{"compound": "interstitial H near the interface of Si4O5N2 on Si(001)", "system": "0.9 Å into the Si from interface 1, bonded to 1 N at charge +1, bonded to 1 Si at charge -1, Fermi level at the VBM of Si, against H2 molecules", "method": "r²SCAN", "remark": "one site in one model; a lower state of another sort isn't counted; not checked against measurements", "E^f (q = 0) [eV]": 1.37}
{"compound": "CN adsorbed on Ru(0001)", "system": "in-plane cell area 1.02 nm²", "method": "rev-vdW-DF2", "mean energy of formation per adspecies at a surface density of 8.8 nm⁻², relative to CH₄(g), NH₃(g) and H₂(g) [eV]": 2.30, "mean energy of formation per adspecies at a surface density of 9.8 nm⁻², relative to CH₄(g), NH₃(g) and H₂(g) [eV]": 2.47, "mean energy of formation per adspecies at a surface density of 13.8 nm⁻², relative to CH₄(g), NH₃(g) and H₂(g) [eV]": 3.16}
{"compound": "Al(C₂H₅)Cl₂ on Al-terminated γ-TiAl(110)", "method": "detailed balance with unit sticking on rev-vdW-DF2", "remark": "this method missed its lab check on binding energies", "log10 of the desorption rate constant in s⁻¹ at 200 °C": -1.1, "log10 of the desorption rate constant in s⁻¹ at 300 °C": 2.1, "log10 of the desorption rate constant in s⁻¹ at 400 °C": 4.3}
{"compound": "reaction GaH(NH₃)(g) → Ga(NH₃)(g) + H(g)", "method": "B2GP-PLYP-D3(BJ)//ωB97X-D3(BJ)", "remark": "not checked against measurements", "BDE(0 K) [eV]": 2.75}
{"compound": "a-InGaZnO (In:Ga:Zn = 1:3:2)", "system": "O atom (neighbours Ga at 1.79 Å (which has 4 O), Zn at 1.93 Å (5 O), Zn at 1.94 Å (4 O)), non-defective cell, melt-quench realization 2, spectrum broadened by 1 eV, photon energies calibrated using the experimental ZnO peak", "method": "LAK with a full core hole on r2SCAN geometries", "remark": "not checked against measurements; a learned potential made the glass", "O K-edge absorption cross section at the 1st of 4 peaks [Mb]": 0.93, "O K-edge XAS peak cross-section (peak 2 of 4) [Mb]": 0.95, "absolute height of the 3rd of 4 oxygen K-edge absorption peaks [Mb]": 0.93, "O K-edge NEXAFS peak height (absolute cross section, 4th of 4 peaks) [Mb]": 0.51}
{"compound": "exchange reaction WBr₅(g) + Si₂H₆(g) → WHBr₄(g) + SiH₃SiH₂Br(g)", "method": "ωB97X-D3(BJ)", "distance between the newly bonded W and H atoms in the first product [Å]": 1.67, "Mayer bond order (MBO) of the newly formed W–H bond in the first product": 0.91, "Hirshfeld atomic charge of tungsten in product 1 [e]": 0.38, "distance between the newly bonded Si and Br atoms in the second product [Å]": 2.23, "Mayer bond index for the Si-Br bond formed in the second product": 1.11, "Hirshfeld charge of the reaction-site Si atom in the second product [e]": 0.22}
{"compound": "zinc-blende boron nitride", "system": "Pᵢ defect, +3 charge state, 1 × 10²⁰ defects per cm³, excluding phonon scattering by free carriers", "method": "PBEsol (partly with r2SCAN force constants) + T-matrix and Boltzmann transport", "remark": "the same calculation in r2SCAN missed its lab check on dopants that give free carriers; the defect's scattering is probably a little low; from a small supercell, whose images affect the defect strongly", "κ_L reduction at 300 K [%]": 65, "added lattice thermal resistivity Δ(1/κ_L) at 300 K [m K/kW]": 2.1}
{"compound": "an isolated pair of neutral Zr and Re atoms", "system": "lowest electronic state found, relative to the separate atoms", "method": "scalar-relativistic ωB97M-V", "remark": "not checked against measurements", "two-body interaction energy at 0.8 Å separation [eV]": 613.4, "two-body interaction energy at 0.9 Å separation [eV]": 366.2, "two-body interaction energy at 1 Å separation [eV]": 219.6}
{"compound": "adlayer of Cp on Si-terminated tetragonal MoSi2(112)", "system": "in-plane cell area 1.65 nm²", "method": "RPBE//rev-vdW-DF2", "remark": "not checked against measurements; the surface itself rearranges", "average formation energy per adsorbate at a coverage of 5.4 nm⁻², relative to gas-phase CH₄ and H₂ [eV]": 7.46}
{"compound": "titanium disilicide", "space_group": "Fddd", "system": "C54 structure, b < a < c, uniaxial strain perpendicular to (100), in-plane lattice parameters fixed", "method": "r²SCAN", "true stress σ at a tensile strain of 1.2% [GPa]": 3.74, "true stress σ at a tensile strain of 3% [GPa]": 8.66, "true stress σ at a tensile strain of 6% [GPa]": 14.9, "true stress σ at a tensile strain of 9% [GPa]": 19.3, "true stress σ at a tensile strain of 10.5% [GPa]": 20.7, "true stress σ at a tensile strain of 11.2% [GPa]": 21.0}
{"compound": "gallium arsenide", "system": "Ru_Ga defect", "method": "r²SCAN", "remark": "this charge state isn't settled", "Q_Bader(Ru), q = -1 [e]": 0.01}
{"compound": "Al₂SiO₅ glass", "system": "reaction Si-O + HF → Si-F + H-O of one molecule with one Si-O bond, one scissile bond (1.57 Å, chosen for a low TS), attacked Si center bound to 4 O, leaving-group O to 1 Si and 1 Al at 121° to the scissile bond", "method": "r2SCAN on r2SCAN+rVV10 geometries", "remark": "the same calculation in r2SCAN+rVV10 missed its lab check on reaction energies; a learned potential made the glass; other bonds change too; the search is unsure in glasses with a metal; the attacked bond doesn't fully break", "energy of the product minus that of the free molecule plus the empty glass [eV]": -0.56}